First-principles data

triclinic Cs$_4$CoFe$_4$AlGe$_6$O$_{24}$ [P$\bar{1}$] by r2SCAN+U (remark: the magnetic order is undecided) -> net magnetization 0.1 μB per atom
triclinic Ba$_4$Ce$_3$O$_9$(O$_2$) [P$\bar{1}$] by DFT-r2SCAN -> volume per atom 17 Å³ per atom
cubic Ti$_3$VPt$_4$Si$_4$ [P$\bar{4}$3m] by DFT-r2SCAN -> bulk modulus B$_0$ 179 GPa
trigonal NiSn$_4$(01$\bar{1}$2) surface [P3$_1$21], NM calculation by DFT-r2SCAN -> surface energy σ 0.5 J m⁻²
monoclinic CsLiNi$_{12}$Sb$_2$O$_{18}$ [C2/m] by r2SCAN+U -> heat of formation -1.4 eV per atom
SrCu3O4 [Cmmm] by DFT-HSE06 -> maximum local moment m$_{max}$ 0.69 Bohr magnetons, magnetisation μ$_{0M}$ 0.00 T, E(lowest non-FM order) − E(FM) -108 meV per magnetic atom
tetragonal Fe$_2$Pt [I4/mmm] by DFT-r2SCAN -> maximum local moment m$_{max}$ 3.06 Bohr magnetons, magnetisation μ$_{0M}$ 1.89 T, unsigned degree of spin polarisation at E$_F$ 73 %, E(lowest non-FM order) − E(FM) 14.4 meV per magnetic atom
trigonal BaZn$_3$O$_4$ [P3$_1$21] by r2SCAN+rVV10 -> calculated band gap 1.9 eV
hexagonal CsNb$_5$W$_4$Si$_{18}$N$_{36}$ [P$\bar{6}$] by DFT-PBEsol -> net magnetization 0.0 μB per atom
trigonal Be$_{11}$SnSe$_{12}$ [P$\bar{3}$1m] by DFT-HSE06 -> heat of formation -0.3 eV per atom
monoclinic BiICl$_4$ [C2/c] by r2SCAN+D4 -> exfoliation energy normalised by in-plane area 8.4 meV/Å²
tetragonal Cd$_9$Te$_7$Se$_2$ [P$\bar{4}$m2] by a learned potential, quasi-harmonic to first order, on a structure that the potential relaxed and DFT didn't -> thermal expansion coefficient along the c axis at 300 K from a machine-learned potential 6.8 10⁻⁶/K
hexagonal CaHf$_{12}$PbGe$_4$C$_6$ [P$\bar{6}$] by DFT-r2SCAN (remark: the magnetic order is undecided) -> maximum local moment m$_{max}$ 0.14 Bohr magnetons, magnetisation μ$_{0M}$ 0.04 T, unsigned degree of spin polarisation at E$_F$ 24 %
Cs2Mg5(BF4)12 [P-1] by DFT-r2SCAN -> relative area of the most exposed facet family in the Wulff construction 64 %, flatness of the minimum-surface-energy crystal shape 3.49, elongation ratio of the Wulff shape 1.05, energy of formation for a particle 5 nanometres in size -3.257 eV per atom
L12 Pd$_3$Ag(221) surface by DFT-r2SCAN -> surface energy σ 1.5 J m⁻²
tetragonal Hf$_{16}$Ag$_8$SiTe$_7$ [P4mm] by DFT-r2SCAN -> calculated band gap 0.0 eV